As measured, unstrained Pb3O4 (red lead, P42/mbc) has a band gap of 2.14 eV. M06-SX gives orthorhombic Pb3O4 in Pbam (-0.75% (100) biaxial strain) a theoretical bandgap of 2.2 eV.
HSE06 gives tetragonal Zn2GeSiP4 in I-4 a theoretical bandgap of 1.9 eV.
PBEsol predicts that tetragonal Mg2NbAg3 in P4/mmm has a lowest ω_opt(Γ) (< 0 if imaginary) of 69.76 cm⁻¹, a 300 K lattice-scattering resistivity in the basal plane of 9.055 μΩ-cm, a phonon-limited resistivity along the c axis at 300 K of 23.91 μΩ-cm and a conduction-electron mean free path at 300 K of 11.53 nm.
WC predicts that LuAgZn2 in Fm-3m has a theoretical bandgap of 0.0 eV.
r2SCAN-L gives Ir2ZnGa in P4/mmm a theoretical bandgap of 0.0 eV.
r2SCAN predicts that triclinic Mg2Cd2Se2TeS in P1 has a ΔH_f of -1.1 eV per atom.
WC predicts that orthorhombic BaAgZn2Ga in Imm2 (pressurized to 4 GPa) has a DOS near E_F (about ±0.2 eV) of 0.490 states/eV per atom.
HSE06 predicts that trigonal HfV5C3N3 in P3m1 has a theoretical bandgap of 0.0 eV.
vdW-DF3-opt2 predicts that MoSi2-type Au2Al in I4/mmm (remark: without LO-TO splitting) has a highest optical phonon frequency at Γ of 188 cm⁻¹.
HSE06 gives trigonal Sc3Pt2 in P-3m1 an elastic stiffness coefficient c33 of 175.7 GPa, an elastic stiffness coefficient c44 of 60.14 GPa, a Poisson's ratio (Voigt–Reuss–Hill average) of 0.321, a polycrystalline longitudinal sound velocity of 4.577 km/s, a transverse sound velocity v_t of the polycrystalline aggregate of 2.348 km/s and a Debye temperature from elastic constants of 286.9 K.
rVV10 predicts that monoclinic Pt2Si2S3O3 in Cm has an electron band mass of 0.80 m_0.
HISS gives monoclinic Sc2InP in C2/m a DOS near E_F (about ±0.4 eV) of 0.373 states/eV per atom.
HSE06 predicts that monoclinic Lu4N2TeSSe in Cm has a theoretical bandgap of 1.9 eV.
HSE06 gives YTi2Al6 in P6/mmm a DOS near E_F (about ±0.2 eV) of 0.385 states/eV per atom, an arithmetic mean of the Voigt and Reuss shear moduli of 64.58 GPa, a Hill-averaged Young's modulus of 159.8 GPa, an elastic stiffness coefficient c11 of 190.9 GPa, an elastic stiffness coefficient c12 of 67.61 GPa and an elastic stiffness coefficient c13 of 63.35 GPa.
r2SCAN gives SrGa2O4 in P21 an electron band mass of 0.37 m_0.
PET-OMat-S (machine-learned potential) gives cubic CrRh3 in Pm-3m a lowest ω_opt(Γ) (< 0 if imaginary) of 149.4 cm⁻¹.